Computed values

Task: estimate the HISS result for the (10-10) surface of Ga6P5As in P31m (11.6 Å film).
Answer: ionization energy 6.03 eV

Task: estimate the r²SCAN result for a neutral vanadium-site vacancy in VPdNi₄ in #216 (24-atom cell).
Answer: DOS near E_F (about ±0.4 eV) 1.204 states/eV per atom

Task: estimate the vdW-DF-cx result for V₉Mo in #12.
Answer: computed energy band gap 0.00 eV

Task: estimate the PET-MAD-S 1.6 (machine-learned potential) result for C replacing Ge in SnGeSi₆ in #25 (1 in 4).
Answer: substitutional energy 1.70 eV

Task: estimate the PBEsol result for Ba₂HfSe₄ in #11.
Answer: heat of formation -1.71 eV per atom

Q: What does PBEsol give for Sc substituting for Ta in Ba2LaTaO6 in R-3 (1 in 4)?
A: The cell spin magnetic moment is 2 μB and the maximum atom-resolved spin moment is 0.238 μB.

Q: What does HISS give for InGa₂AlP₄ (112̄0) in #156 (7.8 Å film)?
A: The computed energy band gap is 2.76 eV.

Q: What does TM give for a slab model of the (100) surface of Ru₄Ni₃ (about 8 Å thick ({221} on the underlying cubic axes), with Fe for the outermost Ru)?
A: The magnetic moment is 0.55 μ_B/atom.

Q: What does PET-MAD-S 1.6 (machine-learned potential) give for Na₃CuHg₂Ge₂S₈ in #5?
A: The bulk elastic modulus is 46 GPa.

Task: estimate the HSE06 result for Hf₂PdCu (1 1 0) in #123 (9.2 Å film).
Answer: computed energy band gap 0.00 eV

Q: What does PBEsol give for SnSi₄C₃Ge₂ in #156?
A: The DOS near E_F (about ±0.4 eV) is 0.184 states/eV per atom.

Task: estimate the PBEsol result for Cd replacing Ga (site 7 of 7) in Ga₇P₂As₃Sb₂ in #1 (1 in 14).
Answer: substitutional energy 0.74 eV